First-principles data

Ir₂ZnAl in Fm3̄m, #225 | r2SCAN (remark: doubtful) | density of states within about 0.4 eV of the Fermi energy: 0.232 states/eV per atom
Mg2HfZrRh2Ga2 in P-4m2, P-4m2 order with 33% unlike pairs | WC | density of states within about 0.4 eV of the Fermi energy: 0.425 states/eV per atom
Sc₆Zn₄CdSi in Cmmm, #65 | PBEsol | density of states within about 0.4 eV of the Fermi energy: 0.735 states/eV per atom | G_H: 43.37 GPa | Young's modulus E in the Hill approximation: 111.2 GPa | polycrystalline Poisson's ratio ν (Hill average): 0.282 | v_L (polycrystal): 5.305 km s⁻¹ | isotropic aggregate V_S: 2.922 km s⁻¹
Pt₅NiSi₆ in C2/m, #12 | PBEsol | density of states within about 0.4 eV of the Fermi energy: 0.359 states/eV per atom
Pd₅Ag₂Cu₂Sn₃ in Imm2, #44, under uniaxial strain of +1.2% in the [001] direction | PBEsol | density of states within about 0.4 eV of the Fermi energy: 0.379 states/eV per atom | E_strain: 0.318 meV per atom | uniaxial stress σ (positive in tension): 0.690 GPa
Ta₁₀Nb₃ in P1̄, #2, at p = 6 GPa | PBEsol | density of states within about 0.4 eV of the Fermi energy: 1.285 states/eV per atom
Zr3Hf5Si8 in Pm | r2SCAN | density of states within about 0.4 eV of the Fermi energy: 0.265 states/eV per atom
LuCu₆S₈ in Fm3̄m, #225 | r2SCAN | density of states within about 0.4 eV of the Fermi energy: 0.351 states/eV per atom | G_H: 16.95 GPa | Young's modulus E in the Hill approximation: 47.11 GPa | elastic stiffness constant C11: 98.71 GPa | elastic stiffness constant C12: 57.19 GPa | elastic stiffness constant C44: 14.80 GPa
CoPd₂Sb₈ in P1̄, #2 | BEEF-vdW | density of states within about 0.4 eV of the Fermi energy: 0.431 states/eV per atom
La₄AsSe₇ in P4̄m2, #115 | r2SCAN | density of states within about 0.4 eV of the Fermi energy: 0.159 states/eV per atom
CaPdAgSn₂ in F222, #22, I4̄m2 atomic arrangement | PBEsol | density of states within about 0.4 eV of the Fermi energy: 0.451 states/eV per atom
CrBiTe₂ in R3̄m, #166 | r2SCAN | density of states within about 0.4 eV of the Fermi energy: 0.298 states/eV per atom | maximum site-projected spin moment: 3.182 μ_B
GeAs₂Te₄ in R3̄m, #166, ordering with R3̄m symmetry, 20% of pairs unlike | rev-vdW-DF2 | density of states within about 0.4 eV of the Fermi energy: 0.198 states/eV per atom | E − E(R3̄m order, 40% unlike pairs): -2.024 meV per atom
MgMoF₆ in P6₃/mmc, #194 | TM | density of states within about 0.4 eV of the Fermi energy: 0.358 states/eV per atom | spin polarization near the Fermi level: 88.20 % | maximum site-projected spin moment: 1.563 μ_B
SrCaPt₆Ga₄ in P6/mmm, #191 | PBEsol+SOC (remark: doubtful) | density of states within about 0.4 eV of the Fermi energy: 0.269 states/eV per atom
C₂₀H₁₆Br₄FeS₈Se₈ in P1̄, #2 | SCAN+rVV10 | density of states within about 0.4 eV of the Fermi energy: 0.112 states/eV per atom | spin polarization near the Fermi level: -39.00 % | maximum site-projected spin moment: 3.793 μ_B
Sc₄Ru₃Pd in I4/mmm, #139 | r2SCAN | density of states within about 0.4 eV of the Fermi energy: 0.534 states/eV per atom
ordered Sc₁.₅In₀.₅N in P6₃/mmc, #194 | TM | density of states within about 0.4 eV of the Fermi energy: 0.332 states/eV per atom
ReWCr₁₀ in P1̄, #2, (001) plane strained biaxially by +3%, remaining dimensions unchanged | r²SCAN+rVV10 | density of states within about 0.4 eV of the Fermi energy: 0.799 states/eV per atom | E_strain: 42.91 meV per atom | mean in-plane stress σ_∥ (positive = tensile): 17.84 GPa
W4Ge3Si5 in Cm, +1.2% biaxial strain in the (010) plane | LDA | density of states within about 0.4 eV of the Fermi energy: 0.192 states/eV per atom
Ge₃Bi₂Te₆ in R3m, #160, under uniaxial strain of -0.75% in the [112̄0] direction | r²SCAN+rVV10 | density of states within about 0.4 eV of the Fermi energy: 0.245 states/eV per atom | E_strain: 0.290 meV per atom | uniaxial stress σ (positive in tension): -0.401 GPa
RuCo₂CuRh₂Al₆ in Pmm2, #25 | TM | density of states within about 0.4 eV of the Fermi energy: 0.384 states/eV per atom
CuIF6 in P3m1 | r2SCAN | density of states within about 0.4 eV of the Fermi energy: 0.356 states/eV per atom | ΔE relative to the R3̄ configuration: 46.08 meV per atom
Nb₂Se₅ in C2/m, #12 | SCAN+rVV10 | density of states within about 0.4 eV of the Fermi energy: 0.357 states/eV per atom
Ta₄CoCu₃Al₄ in Amm2, #38, at p = 10 GPa | r2SCAN | density of states within about 0.4 eV of the Fermi energy: 0.656 states/eV per atom
Hf4CoSe8 in C2/m | PBEsol | density of states within about 0.4 eV of the Fermi energy: 0.328 states/eV per atom | spin polarization near the Fermi level: -25.37 % | maximum site-projected spin moment: 1.445 μ_B
Ni₆Cu₅Al in Immm, #71, under uniaxial strain of +1% in the [010] direction | PBEsol | density of states within about 0.4 eV of the Fermi energy: 1.095 states/eV per atom | E_strain: 0.242 meV per atom | uniaxial stress σ (positive in tension): 0.747 GPa
Si₆C₅Sn in P3m1, #156 | r2SCAN | density of states within about 0.4 eV of the Fermi energy: 0.221 states/eV per atom
Sn₄SSe₆Te in P3m1, #156, under uniaxial strain of +3% in the [112̄0] direction | r²SCAN+D3(BJ) | density of states within about 0.4 eV of the Fermi energy: 0.128 states/eV per atom | E_strain: 5.548 meV per atom | uniaxial stress σ (positive in tension): 2.244 GPa
Y3InN2 in P63/mmc, at 16 GPa | TM | density of states within about 0.4 eV of the Fermi energy: 0.386 states/eV per atom
TaNbAu₈Ag₂ in P4/mmm, #123 | PBEsol | density of states within about 0.4 eV of the Fermi energy: 0.464 states/eV per atom
Pt₃PbSb₂ in Cmcm, #63 | SOGGA11 | density of states within about 0.4 eV of the Fermi energy: 0.448 states/eV per atom